Computed values

We ran ωB97X-D3(BJ) on gaseous LaFCl2 (name: dichlorofluorolanthanum) and found that its distance between La and F is 2.130 Å, its La–Cl distance (center to ligand) is 2.608 Å, its Cl–La–Cl interatomic angle is 121 deg, its minimum Cl-La-F angle is 117 deg and its largest Cl–La–F bond angle is 118 deg.